Formula  Symmetry  Case  Theory  Remark  Result
DyAgCu$_4$  F-43m, no. 216  (111) in-plane biaxial strain of +2%  PBEsol  -  mean atomic volume 14.8 Å3/atom
ZrCo5  F-43m  -3.6% uniaxial strain along [111]  PBEsol  -  elastic strain energy 12.70 meV per atom; uniaxial stress (tension positive) -9.434 GPa
Zn8SeTe7  Fmm2  -  MACE-MPA-0 (machine-learned potential)  -  G$_H$ 20.81 GPa; polycrystalline Young's modulus (Hill) 54.29 GPa; VRH Poisson's ratio 0.305; polycrystalline longitudinal sound velocity 3.722 km s⁻¹; polycrystalline transverse sound velocity 1.973 km s⁻¹; elastic Debye temperature θ$_D$ 213.6 K
Sr$_3$Ga$_2$As$_4$  C2/c, no. 15  (100) in-plane biaxial strain of +0.8%  r2SCAN  -  computed E$_g$^dir 1.192 eV
IrPt2Cu3  Pmmm  on the lattice of CoPt2Cu3  SevenNet-l3i5 (machine-learned potential)  -  G$_H$ 70.72 GPa; polycrystalline Young's modulus (Hill) 196.4 GPa; VRH Poisson's ratio 0.389; polycrystalline longitudinal sound velocity 4.865 km s⁻¹; polycrystalline transverse sound velocity 2.074 km s⁻¹; elastic Debye temperature θ$_D$ 296.7 K
TiW$_2$TaCo$_8$  P3m1, no. 156  -  MACE-MPA-0 (machine-learned potential)  -  G$_H$ 79.87 GPa; polycrystalline Young's modulus (Hill) 212.7 GPa; c$_{11}$ 341.8 GPa; c$_{12}$ 157.0 GPa; c$_{13}$ 147.0 GPa; c$_{33}$ 311.4 GPa
Ni$_4$AgPdSn$_8$  C2/m, no. 12  (001) in-plane biaxial strain of -3%  r2SCAN+rVV10  -  D(E) averaged from about 0.4 eV below to about 0.4 eV above E$_F$ 0.315 states/eV per atom; mean in-plane stress σ$_∥$ (positive = tensile) -5.537 GPa
Co3Sb  Pm-3m  -  PET-OMat-S (machine-learned potential)  -  min. optical phonon freq. at Γ (imag. as negative) 144.9 cm^-1
Y$_4$SnPTe$_2$  Imma, no. 74  62% unlike-species pairs, C2/m ordering  r2SCAN+SOC  doubtful: it includes the strain energy of another functional's geometry  configurational energy relative to the ordered P2/m structure containing 46% unlike pairs 74.42 meV per atom
CaRuCuSi$_2$  F222, no. 22  F222 configuration  HSE06  doubtful: it includes the strain energy of another functional's geometry  ΔE$_f$ -0.57 eV per atom
Co$_4$Ga$_3$Ge  P4/mmm, no. 123  -  WC  doubtful: it includes the strain energy of another functional's geometry  ΔE$_f$ -0.26 eV per atom
ScIrCoGe  F-43m, no. 216  -  r2SCAN  -  compression modulus 174 GPa